First-principles data

YScInAl in F4̄3m, neutral missing yttrium atom (v_Y), supercell of 32 atoms by DFT-r2SCAN → mean outward shift of the defect site's first shell of neighbours -0.369 Å, largest shift of a host atom 0.501 Å
Pb₈SeS₅Te₂ in Fmm2 by PET-OMat-S (machine-learned potential) (remark: doubtful: the cell's symmetry or starting geometry may have kept it from a lower structure) → energy of mixing from Pb4Se3Te and Pb4S3Te in the Fmmm structure 4.092 meV/atom
Ti₄AuSiN₂ in P6̄m2, indium atom occupying a silicon lattice site (In_Si), substituted fraction x = 1/4 by DFT-r2SCAN → lattice constant a 3.019 Å, lattice constant c 13.27 Å, mean distance from the doped site to its 12 nearest neighbours 2.895 Å, change in volume per atom 1.863 %
LaLuO₃ in P3m1, (112̄0) face, 3.7 Å thick film by SCAN → electron affinity 1.39 eV
Sc3Ti3FeBiSb in P-6 by PET-OMat-S (machine-learned potential) → shear modulus (Hill average) 40.33 GPa, Young's modulus (Hill average) 104.9 GPa, highest zone-centre vibration of the computed cell 274.8 cm⁻¹, Poisson's ratio (Hill average) 0.300, longitudinal speed of sound in a polycrystal 4.825 km/s, transverse speed of sound in a polycrystal 2.578 km/s
Rb₂TcCl₂Br₄ in I4/mmm, (101) face, 5.8 Å thick film by DFT-PBEsol → density of states within about 0.2 eV of the Fermi level 1.466 states/eV per atom
NbRh₂Pt in P4/mmm, neutral missing platinum atom (v_Pt), supercell of 32 atoms by DFT-HSE06 → density of states within about 0.4 eV of the Fermi level 0.455 states/eV per atom
CsRbAuP in Amm2, neutral missing gold atom (v_Au), 32 atoms per supercell, pure elements as reference by SCAN+rVV10 (remark: doubtful: it includes the strain energy of another functional's geometry) → formation energy 2.02 eV
TaNbW₂Co₁₂ in Pmm2, neutral missing cobalt atom (v_Co) (site 2 of 8), supercell of 32 atoms by DFT-r2SCAN → mean outward shift of the defect site's first shell of neighbours -0.019 Å, largest shift of a host atom 0.076 Å
orthorhombic CaFeO₃, (100) face, 7.9 Å thick film by DFT-r2SCAN → mean distance to the nearest neighbour 1.927 Å, distance between the film's outermost nuclei 7.246 Å, shortest distance between two atoms 1.709 Å
TaMo₇ in P4/mmm, neutral missing molybdenum atom (v_Mo) (site 3 of 4), supercell of 32 atoms by DFT-HSE06 → density of states within about 0.4 eV of the Fermi level 0.496 states/eV per atom
As₂O₃, neutral missing oxygen atom (v_O) (site 2 of 3) in a sheet, 20-atom simulation cell, O-rich chemical potentials by DFT (LDA) (remark: doubtful: it includes the strain energy of another functional's geometry) → formation energy 2.92 eV
Au₂AgAl in P4/mmm, neutral aluminum-on-gold antisite (Al_Au), supercell of 32 atoms by DFT-r2SCAN → mean outward shift of the defect site's first shell of neighbours -0.028 Å, largest shift of a host atom 0.151 Å
Zr₂Co₂Sn in P4/mbm by DFT-PBEsol → formation energy -0.48 eV per atom
Cd₃ZnS₃Se in Cm, (010) face, 10.2 Å thick film by DFT-r2SCAN → electron affinity 4.02 eV
hexagonal close-packed Y, substitutional tantalum (Ta_Y), substituted fraction x = 1/36 by DFT-PBEsol → density of states within about 0.4 eV of the Fermi level 1.598 states/eV per atom